formula & space group & case & theory & remark & result \\
\hline
CH2C* dissociation to CHC* + H* at the (111) surface of platinum & - & - & optB88-vdW//rev-vdW-DF2 & not checked against measurements & reaction energy relative to isolated adsorbed species, without coadsorbate interactions 1.00 eV \\
second transition state in the aqueous cleavage of the Si-O bond of Si(OSiH3)(OH)2-OSiH3 (a cluster model of SiO2) by HO2⁻ (keeping its O-O bond) & - & 3 further explicit waters, etchant at 1 mol/L, associative path; at this point: Si-O breaks & ωB97M-V/SMD//B3LYP-D4 & - & Si-O WBO (bond to leaving group) 0.20; intrinsic atomic orbital partial charge on the central silicon atom 1.89 e; IAO atomic charge on the departing O atom -1.02 e \\
amorphous In-Ga-Zn oxide (In:Ga:Zn = 2:2:1) & - & O atom (of a hydroxyl; neighbours Ga at 1.93 Å (which has 4 O), Zn at 2.05 Å (4 O), In at 2.24 Å (6 O); H at 0.980 Å; 0.98 Å from the defect) at interstitial H (charge +1; as a hydroxyl; nearest metals Ga at 2.4 Å, Zn at 2.6 Å, In at 2.7 Å, Ga at 2.8 Å and In at 2.9 Å) & HSE06 on r2SCAN geometries & such values missed their lab check; a learned potential made the glass & ¹⁷O quadrupolar coupling constant C_Q -5.00 MHz; η (EFG) 0.33 \\
amorphous Si3N4 surface with 4.3 NH2 nm⁻² and 4.3 NH nm⁻² & - & bis(ethylcyclopentadienyl)ruthenium adsorbed on a full inhibitor layer of hexafluoroacetylacetone (enol) (bound by Hhfac + NH2* → C5HO2F6* + NH3; 1.7 per nm²), less one molecule per cell,, in-plane cell area 1.16 nm² & r2SCAN+rVV10 & not checked against measurements; one patch of a glass that a learned potential made; the slab has a lower form & ΔE_ads for the molecularly adsorbed state (negative = stable) -1.23 eV \\
the gas-phase dissociative electron attachment e⁻ + TaHCl2 → TaHCl + Cl⁻ & - & - & PBE0-D3(BJ)//ωB97X-D3(BJ) & not checked against measurements; a ground state's spin is unsure & thermochemical threshold at 0 K 1.72 eV \\
gaseous AsOCl2 & - & name: dichlorooxoarsenic & ωB97X-D3(BJ) & - & vibrational zero-point energy 0.143 eV \\
clean (10-10) surface of GaN & - & Cl atom (in Cl2MoO2; bonded to Mo, and to Ga of the surface) of reacted MoO2Cl2 (split into ClMoO2 (on Ga and N) and Cl (on Ga)), adsorbate coverage of 1.01 per nm² & PBEsol ΔSCF on r2SCAN+rVV10 geometries & its lab check passed, but had no case like this; other products may be lower & Cl 2p3/2 XPS binding energy referred to the vacuum level of the surface before adsorption and calibrated to a single measured peak 203.93 eV \\
amorphous In-Ga-Zn oxide (In:Ga:Zn = 3:1:1) & - & In atom (bonded to 6 O at 2.12 to 2.40 Å), defect-free, quenched sample 4 & HSE06 on r2SCAN geometries & such values missed their lab check, which had only other elements; a learned potential made the glass & ¹¹⁵In C_Q 216 MHz \\
one W atom on free-standing monolayer 1H-WS2 with a vacancy of one W and all its six S neighbours & - & - & HSE06+rVV10 on r2SCAN+rVV10 geometries & not checked against measurements; the empty opening is metastable; assumes that the spin changes freely; leaving the opening costs more & barrier to cross the sheet from its landing position 0.41 eV \\
wurtzite GaN doped with 16.7% Sc on the cation sites & - & (0001)-oriented film at +1% epitaxial strain, biaxial, one Ga40Sc8N48 special quasirandom structure, uniform switching through the hexagonal layered (h-BN-type) phase & r2SCAN+rVV10 & - & transition-state volume per cation 22.43 Å³; c/a ratio at the transition state 1.485; calculated bandgap (at the transition state) 2.29 eV \\
rhodium aluminide & Pm-3m & freestanding [100]-oriented nanowire, 1.16 nm in diameter,, 24 atoms per unit cell, composition Al12Rh12 & PBEsol on rescaled r2SCAN geometries & not checked against measurements & formation energy per atom relative to the parent bulk crystal at 0 K 0.691 eV atom⁻¹; effective surface energy γ_eff at 0 K (excess energy per nominal area) 2.45 J/m² \\
In-Ga-Zn oxide (amorphous, 5:1:6 metal atomic ratio) & - & O atom (neighbours In at 2.05 Å (which has 5 O), In at 2.15 Å (5 O), In at 2.31 Å (6 O), In at 2.54 Å (6 O); 2.59 Å from the defect) at an O vacancy (charge +2; the missing O was bonded to 3 In and 1 Zn; nearest metals In at 2.4 Å, In at 2.5 Å, Zn at 2.7 Å, In at 2.9 Å and Zn at 3.1 Å) & r²SCAN & such values missed their lab check; a learned potential made the glass; the sign means little, as η is near 1 & ¹⁷O quadrupolar coupling constant C_Q 3.73 MHz; η (EFG) 0.94 \\
CH2C adsorbed on Si-terminated ZrSi2(021) (axes c < a < b) & - & - & r2SCAN+rVV10//rev-vdW-DF2 & the same calculation in rev-vdW-DF2 missed its lab check & E_form using CH4 gas and H2 gas as references 2.50 eV \\
oxygen interstitial (O_i) in amorphous In-Ga oxide with In:Ga = 3:1 & - & in the -1 charge state, where oxygen bonds to indium atoms at 2.14, 2.15 and 2.41 Å & r²SCAN & a learned potential made the glass & net atomic charge of that O from Bader analysis -0.89 e \\
scandium trialuminide & Pm-3m & substrate-free layer, 1.02 nm thick, parallel to the (100) plane, thickness 5 atomic layers, two Al-terminated surfaces, plus an ordered top-side Cl adlayer, areal density 6 at./nm² & r²SCAN & not checked against measurements & chlorine adsorption energy ΔE_ads per adatom (referenced to ½ Cl2, negative if favorable, without zero-point correction) -2.43 eV \\
amorphous HfO2 (6.7 OH/nm²) & - & etch step HF(g) → F (on 1 Hf) + H (on 1 O) (HF splitting its H-F bond, starting over Hf and O), 1.19 nm² slab cell & r2SCAN+rVV10 & one patch of a glass that a learned potential made & fluorine-hydrogen distance in the transition-state geometry, for the bond that breaks 1.03 Å; lower bound on the imaginary frequency of the transition state 81 cm⁻¹ \\
N2O adsorbed on the Ru(0001) surface precovered with 7.9 × 10^14 CO/cm² & - & slab cell with a surface area of 1.02 nm² & rev-vdW-DF2 & this method missed its lab check on clean surfaces; an adsorbed state may be short-lived & adsorption energy difference from the bare surface (positive if weaker) 0.36 eV \\
antipolar orthorhombic (Pbca) ZrO2 with Sc on 18.8% of the cation sites and compensating vacancies on 4.69% of the O sites & - & stress-free, one quasi-random Zr26Sc6O61 cell & r²SCAN & not checked against measurements & pseudocubic lattice parameter, shortest axis 5.073 Å; intermediate pseudocubic lattice parameter 5.108 Å; longest pseudocubic lattice parameter 5.187 Å \\
titanium mononitride & Fm-3m & W replacing Ti at the peak of the γ-surface path for a 1/2[1-10] displacement on (110) & r²SCAN & not checked against measurements & E_seg at the site nearest the fault plane, negative for binding -0.462 eV \\
Mo(110) with adsorbed Al(CH3)3 & - & - & r2SCAN+rVV10//rev-vdW-DF2 & the same calculation in rev-vdW-DF2 missed its lab check; some starts fell apart, so it may be short-lived & E_ads (negative if bound) -2.17 eV; formation energy relative to Al(s), CH4(g) and H2(g) 0.01 eV \\
OH-terminated anatase TiO2(001) (4.7 terminal OH nm⁻²) & - & F atom (in F5Mo; bonded to Mo, and to Ti of the surface; F-Mo 1.99 Å, F-surface Ti 2.12 Å) of reacted MoF6 (split into F5MoO (with O from the slab, on Ti) and F (on Ti)), adsorbate coverage of 0.78 per nm² & PBEsol ΔSCF on r2SCAN+rVV10 geometries & its lab check passed, but had no case like this; the real surface's full reconstruction is left out; other products may be lower & F 1s XPS binding energy referred to the vacuum level of the surface before adsorption and calibrated to a single measured peak 691.44 eV \\
F-43m 3C-SiC with As impurities filling 6.25% of the C sites (N_As = 3.0×10²¹ cm⁻³) & - & neutral dopants in a periodic supercell, undoped r2SCAN lattice parameters, without SOC & r²SCAN & the same calculation in HSE06 missed its lab check & calculated bandgap shift upon doping, measured between the host-like band edges -0.335 eV \\
tetragonal (P42/nmc) HfO2 with Al on 6.25% of the cation sites and compensating vacancies on 1.56% of the O sites & - & clamped to the polar phase's (001) plane at +2% biaxial strain, in its own lowest orientation, one quasi-random Hf30Al2O63 cell & HSE06 on r2SCAN+rVV10 geometries & the same calculation in r2SCAN+rVV10 missed its lab check; the tetragonal cell is distorted, and is tetragonal only on average & total energy relative to the ferroelectric orthorhombic (Pca2_1) film 18.9 meV per formula unit \\
aqueous cleavage of the Si-O bond of Si(CH3)3-OSi(OH)3 (a cluster model of a silylated oxide or low-k film) by water (helped by NH4⁺) & - & adduct-free direct pathway, 1 M etchant, 3 added explicit waters & ωB97M-V/SMD//B3LYP-D4 & this method missed its lab check & Gibbs energy of activation at 25 °C taken as the largest increase from the reactants or any preceding minimum 127.7 kJ/mol; log10 of the Eyring rate constant per bond (s⁻¹) at 25 °C and 1 M etchant -9.6; log k2 (Eyring, per bond, k2 in M⁻¹ s⁻¹, 25 °C, infinite dilution) -9.6 \\
C14 Laves phase Na2Ba & P63/mmc & r2SCAN lattice parameters and atomic positions & LAK & a lower, magnetic state may exist & ⟨vF⟩ 4.00 ×10⁵ m/s \\
Ir & Fm-3m & (310) surface, 15.8 Å slab, with a stepped cut in a cell of 7.19 × 7.19 Å at 115°, for the Ir atom 0.98 Å below the outermost atom & r²SCAN & - & QTAIM atomic charge -0.09 e; minimum Ir-Ir distance 2.659 Å \\
amorphous InGaZnO4 of low density (4.75 g/cm³) & - & Zn atom (bonded to 4 O at 1.90 to 2.21 Å), defect-free, quenched sample 2 & r²SCAN & such values missed their lab check; a learned potential made the glass & ⁶⁷Zn quadrupole coupling C_Q (eQV_zz/h) 37.0 MHz; η (EFG) 0.34 \\
ruthenium aluminide & Pm-3m & random distribution of S on the Al sublattice, 2.8 defects per 100 lattice sites, i.e. 6% of the Al sublattice & r2SCAN on PBEsol geometries & - & N(EF) 0.70 states/(eV atom) \\
Zr (single atom) / free-standing pristine 1L 1T-TiS2 & - & - & HSE06+rVV10 on r2SCAN+rVV10 geometries & not checked against measurements & barrier to cross the sheet from its landing position 1.20 eV \\
P42/nmc-phase Hf0.5Zr0.5O2 with 6.25% Al and 3.12% Ce cation substitution, compensated by vacancies on 1.56% of the O sites & - & stress-free, Zr15Hf14Al2CeO63 SQS supercell, one configuration & r2SCAN+rVV10 & the tetragonal cell is distorted, and is tetragonal only on average & Al effective coordination number 4.0; mean bond length around Al 1.795 Å; Hf effective coordination number 6.5; mean bond length around Hf 2.127 Å; Zr effective coordination number 6.5; mean bond length around Zr 2.143 Å \\
the gas-phase reaction Al(N(CH3)2)2I → Al(N(CH3)2)2 + I & - & - & RPBE//PBE0-D3(BJ) & not checked against measurements & ΔrH(298 K) 310.8 kJ/mol \\
bond scission in a free SbBr2(NH2) molecule to form SbBr2 and NH2 & - & - & r2SCAN-D4//ωB97X-D3(BJ) & not checked against measurements & energy required to break the bond at T = 0 K 2.62 eV \\